DFT results

* cubic Ir (space group No. 225), dissolved Rh: RPBE on r2SCAN geometries (remark: the same calculation in r2SCAN missed its lab check on differences between solutes) Q_vac (equilibrium, from the most stable site) 3.91 eV
* cubic ordered Ga0.875Al0.125As (space group No. 216), substitutional Fe impurity at the Al site, chemically ordered alloy: DFT (r2SCAN) Bader charge on Fe for defect charge state q = 0 0.84 e, Bader charge on Fe for defect charge state q = -1 0.73 e
* θ-Al2O3 (space group No. 12), Al vacancy neighboring a substitutional N impurity at the O site, charge -2, spin 1, on the Al site with 4 O at a mean 1.77 Å and the O site with 3 Al at a mean 1.83 Å, about Cs symmetry, nucleus: Al with 4 O at 1.75 to 1.81 Å, 4.05 Å from the atom with the most spin: hybrid DFT (HSE06) (remark: the isotropic part lacks core polarization) principal ²⁷Al hyperfine coupling of smallest magnitude 4.30 MHz, intermediate-magnitude principal component of A(²⁷Al) 4.55 MHz, largest-magnitude principal value of the ²⁷Al hyperfine tensor 6.68 MHz
* luzonite Ga3AlAs4 (space group P-43m), Ru on Al's site, an ordered alloy: DD-RSH-CAM d_NN(Ru–As) at q = -2 2.43 Å, off-centre displacement of the Ru atom at charge -2 0.00 Å
* the product complex of the gas-phase protolysis Al(N(CH3)2)3 + CH3SH → Al(N(CH3)2)2(CH3S) + HN(CH3)2, singlet: ωB97X-D3(BJ) H–N distance (bond formed in the reaction) 1.02 Å, H-N MBO (bond formed on reaction) 0.93
* amorphous In-Ga-Zn oxide (In:Ga:Zn = 5:1:3), Ga atom (bonded to 4 O; 3.44 Å from the defect) at interstitial H (charge -1; as H on metal; nearest metals In at 2.0 Å, In at 2.0 Å, Zn at 2.6 Å, Zn at 3.0 Å and Ga at 3.2 Å): LAK on r2SCAN geometries (remark: such values missed their lab check; a learned potential made the glass; usually not the lowest form at this charge) ⁷¹Ga C_Q -7.4 MHz
* Ga3AlP4 (space group P-43m), interstitial Ru, an ordered alloy: DD-RSH-CAM (remark: a lower state may be missing; less sure for a partly filled d or f shell; this method missed its lab check) trap level E_t − E_v (2+/1+) 0.59 eV, trap depth E_c − E_t (2+/1+) 1.78 eV, trap level E_t − E_v (1+/0) 1.06 eV, trap depth E_c − E_t (1+/0) 1.32 eV
* amorphous In-Zn-O with In:Zn = 1:3, Zn atom (bonded to 4 O at 1.93 to 2.02 Å), pristine structure from quench run 6: DFT (r2SCAN) (remark: such values missed their lab check; a learned potential made the glass) ⁶⁷Zn quadrupolar coupling constant C_Q 13.2 MHz, EFG asymmetry parameter η 0.81
* a-InGaZnO (In:Ga:Zn = 1:3:2), O atom (of a hydroxyl; neighbours Ga at 1.83 Å (which has 4 O), Zn at 1.92 Å (4 O); H at 0.981 Å; 0.98 Å from the defect) at interstitial H (charge +1; as a hydroxyl; nearest metals Ga at 2.4 Å, Zn at 2.6 Å, Ga at 2.7 Å, Ga at 2.9 Å and Zn at 3.0 Å): r2SCAN ΔSCF (remark: a learned potential made the glass; without the cell's charged background, about 0.2 eV higher per unit of positive charge) O 1s core-level shift (CLS) from the mean O binding energy in the pristine film 1.70 eV
* amorphous Ga-Zn-O with Ga:Zn = 1:5, Zn atom (bonded to 4 O at 1.92 to 2.06 Å), pristine structure from quench run 4: HSE06 on r2SCAN geometries (remark: such values missed their lab check; a learned potential made the glass) ⁶⁷Zn quadrupolar coupling constant C_Q -14.1 MHz
* surface reaction CH3CH(CH3)NCHCNC(CH3)CH3_ads → CH3CH(CH2)NCHCNC(CH3)CH3_ads + H_ads on CoSi2(110), Co/Si termination: optB88-vdW//rev-vdW-DF2 (remark: not checked against measurements) ΔE_rxn (species adsorbed separately) 0.23 eV
* amorphous InGaZnO4 with 6.9 OH per nm², band of the O-H stretch of OH bonded to Ga (one mode per cell) at the reacting site before the step O-H* + HfCl4 → O-HfCl3* + HCl, 1.2 nm² cell: r2SCAN+rVV10 (remark: such values missed their lab check in r2SCAN+rVV10; one small patch, and a learned potential made the glass) harmonic wavenumber 3814 cm-1, anharmonic wavenumber estimated from a Morse potential 3628 cm-1, harmonic band position after H → D exchange 2776 cm-1